First-principles data

Compound  System  Functional  Remark  Result
a free-standing (101) film of 6 cation layers cut from polar orthorhombic (Pca21) ZrO2  polar axis c, with 1 × (OH⁻ added on the positive face and H⁺ added on the negative face) per 37 Å² cell  one-shot HSE06 on r2SCAN+rVV10 orbitals and geometries  not checked against measurements; sensitive to the arrangement of H; the k-mesh can miss a band edge  electron affinity E_vac − EC (bulk EC, surface with positive bound polarization charge) 1.40 eV; electron affinity of the P− face measured from the bulk EC 1.41 eV
a free-standing (110) film of 4 cation layers cut from tetragonal (P42/nmc) Hf0.5Zr0.5O2  indexed on a 3.6 × 3.6 × 5.2 Å cell, Hf and Zr in alternate planes, bare, held to its symmetry  one-shot HSE06 on r2SCAN+rVV10 orbitals and geometries  not checked against measurements; keeps its phase only while its symmetry is held; the k-mesh can miss a band edge  EA (bulk band edge, mean of both faces) 2.99 eV
freestanding (100)-oriented monoclinic HfO₂ (P21/c) thin film with a thickness of 6 cation layers  with 1 × (O added as a peroxide) on each face per 27 Å² cell  HSE06 on r2SCAN+rVV10 geometries  not checked against measurements; the k-mesh can miss a band edge  electron affinity (E_vac − bulk EC), higher-E_vac face 4.21 eV; χ (bulk CBM, lower-E_vac side) 3.25 eV
a free-standing (101) film of 4 cation layers cut from anatase (I41/amd) TiO2  in-plane lattice relaxed, with areas as cut, bare  HSE06 on r2SCAN+rVV10 geometries  not checked against measurements; the k-mesh can miss a band edge  EA (bulk band edge, mean of both faces) 4.75 eV
free-standing rutile (P42/mnm) GeO₂(101) slab with 6 cation layers  2×1 cell, with 1 H2O taken up on each face per 46 Å² cell  one-shot HSE06 on r2SCAN+rVV10 orbitals and geometries  not checked against measurements; sensitive to the arrangement of H; the k-mesh can miss a band edge  EA (bulk band edge, mean of both faces) 5.07 eV